Calculated properties

Q: What does r2SCAN+rVV10 give for monoclinic Ga2Rb2Se3 [C2/m, monoclinic]?
A: The bulk modulus B_0 is 30 GPa.

Q: What does r2SCAN meta-GGA give for orthorhombic GaScS3 [Cmc2_1, orthorhombic]?
A: The bulk modulus B_0 is 27 GPa.

Q: What does r2SCAN+rVV10 give for Cs3SiF7 [P4/mbm]?
A: The bulk modulus B_0 is 32 GPa.

Task: estimate the r2SCAN+rVV10 result for orthorhombic Tl3PS4 [Pnma, orthorhombic].
Answer: bulk modulus B_0 23 GPa

Q: What does r2SCAN+rVV10 give for orthorhombic H2SiCO [I2_12_12_1, orthorhombic]?
A: The bulk modulus B_0 is 46 GPa.

Task: estimate the r2SCAN meta-GGA result for RbBa11Th4Au24Zn8 [P6/mmm].
Answer: bulk modulus B_0 53 GPa

Task: estimate the r2SCAN meta-GGA result for tetragonal Ta2Ti4Sr4NaKN12 [P4/nmm, tetragonal].
Answer: bulk modulus B_0 112 GPa

Q: What does r2SCAN+rVV10 give for hexagonal MoTi2Te2S4 [P6_3/mmc, hexagonal]?
A: The bulk modulus B_0 is 41 GPa.

Q: What does r2SCAN meta-GGA give for monoclinic Gd3Si2O6Cl5 [C2/m, monoclinic]?
A: The bulk modulus B_0 is 54 GPa.

Q: What does r2SCAN meta-GGA give for orthorhombic Au2PtBa2 [Cmcm, orthorhombic]?
A: The bulk modulus B_0 is 49 GPa.

Q: What does r2SCAN meta-GGA give for monoclinic Ta5Tm6C11 [P2/m, monoclinic]?
A: The bulk modulus B_0 is 200 GPa.

Task: estimate the r2SCAN meta-GGA result for NaSr4Ir12B12 [F222].
Answer: bulk modulus B_0 174 GPa

Task: estimate the r2SCAN meta-GGA result for orthorhombic Sc2LaO4 [Cmcm, orthorhombic].
Answer: bulk modulus B_0 171 GPa

Task: estimate the r2SCAN meta-GGA result for tetragonal Ga4Co14Fe12Rb [P4/mmm, tetragonal].
Answer: bulk modulus B_0 97 GPa

Task: estimate the r2SCAN+D4 result for zeta-V2O5.
Answer: bulk modulus B_0 58 GPa
Measurements on V2O5 (Pmmn) find a bulk modulus of 50 GPa.

Task: estimate the r2SCAN meta-GGA result for orthorhombic Nb2NaO4 [Pmmn, orthorhombic].
Answer: bulk modulus B_0 103 GPa